Al2TeSe, ultrathin sheet / DFT-r2SCAN (remark: doubtful) / conduction band minimum below the vacuum level 3.7 eV
Na3K3Zn2NiO6 in P31m / DFT-r2SCAN / ρ_calc 2.581 g/cc / ⟨d_NN⟩ 2.046 Å / unit-cell parameter a 5.931 Å / cell parameter along the c axis 9.962 Å / average nearest-neighbor distance at the 3-coordinate K site 2.403 Å
TaRu3 in I4/mmm / DFT-PBEsol / bulk elastic modulus 304 GPa
TaMoReSe6 in Cm / DFT (LDA) / m_e* 0.94 m0
Ag3AuS2 in R32 / MACE-MPA-0 (machine-learned potential) / bulk elastic modulus 34 GPa
Sc3CoIn3Ge2 in P-62m / DFT-HSE06 / computed energy band gap 0.0 eV
cubic YOH in F-43m / PBEsol+U+SOC / harmonic average of the effective mass of holes over crystal directions 1.716 m0
SrMoS4 in I41/amd, (001)-plane biaxial strain: +3% / DFT-PBEsol / mean atomic volume 29 Å³ per atom